Triangular 10-atom Rh islands on the (111) surface of Rh (Fm-3m) (unreconstructed, one layer high on the crystal's own sites, 6×6 cell, one bounded by A steps (square microfacets) and one by B steps (triangular microfacets)) was studied in r2SCAN+rVV10 on rescaled PBEsol geometries (remark: not checked against measurements; run without spin, though the metal is nearly magnetic; includes the corners and the periodic images), where its energy of the A-step island relative to the B-step island equals 569 meV and its excess energy of the island bounded by A steps over that bounded by B steps, per atomic spacing of total edge length equals 42.4 meV.